## LiPd(101̄1) on top of La₂Hf₂O₇(110)
r2SCAN+rVV10 with HSE06 band edges results
remark: this method failed a lab check: a barrier's change between two metals on one substrate
electron barrier: 1.83 eV
hole barrier: 4.07 eV

## Ho on GaSb(110)
r2SCAN with HSE06 band edges results
remark: this method failed a lab check: a barrier's change between two contacts on one III–V crystal; this method failed a lab check: a barrier's change between two nitrides or other such compounds on Si or Ge; 4f levels left out
electron barrier: 0.27 eV
hole barrier: 0.27 eV

## 1L MoSe₂ on an Y(0001) electrode
r2SCAN+rVV10 with HSE06 band edges results
remark: this method failed a lab check: a barrier's change between two contacts, against spectra
electron barrier: 0.715 eV
hole barrier: 1.09 eV

## Au(111) on top of Sr₂Sn(100)
r2SCAN+rVV10 with HSE06 band edges results
remark: this method failed a lab check: a barrier's change between two metals on one substrate
electron barrier: 0.51 eV
hole barrier: 0.02 eV

## Sb in place of N at the interface of Pt(001) on GaN(0001), 1.42×10¹⁴ per cm²
hybrid DFT (HSE06) results
remark: a nearly equal site gives another shift; the cell has a built-in field; a lone dopant may differ; an idealized interface; the same calculation in r2SCAN failed its lab check on Si and Ge
electron barrier: 0.97 eV
hole barrier: 2.23 eV

## GaN/a-Y₀.₈Ti₀.₂O₁.₁₆N₀.₂₉ interface
r2SCAN with hybrid band edges results
remark: a learned potential made the glass; this method failed a lab check: barrier for electrons
electron barrier: 1.43 eV

## NbRh₃(110) on top of ScAlN₂(110) [wurtzite (10-10)]
r2SCAN+rVV10 with HSE06 band edges results
remark: this method failed a lab check: a barrier's change between two metals on one substrate
electron barrier: 2.26 eV
hole barrier: 1.95 eV

## Ca₅Si₃/Si(110), with segregated Ga
r2SCAN with HSE06 band edges results
remark: this method failed its lab check
electron barrier: 0.74 eV
hole barrier: 0.38 eV